First-principles data

DFT (r2SCAN) gives a substitutional P impurity at the O site (3-fold site) in M-type GdTaO4 (1 in every 16 substituted) a net spin moment of the cell of 29 μB and a largest spin moment on one atom of 6.798 μB. hybrid DFT (HSE06) predicts that a (101) slab of MgZr3Co2 (#123) (8.8 Å slab) (remark: doubtful: it includes the strain energy of another functional's geometry) has a surface energy of 1.91 J/m2. hybrid DFT (HSE06) gives a substitutional Mn impurity at the Al site (site 1 of 2) in D022 VAl3 (16.7% Mn doping) a spin polarisation near the Fermi level of -74.91 %, a net spin moment of the cell of 6.081 μB and a largest spin moment on one atom of 4.059 μB. DFT (r2SCAN) predicts that a substitutional Cu impurity at the Nb site in A15 Nb3Sn (#223) (1 in every 24 substituted) has a substitution energy of 0.66 eV.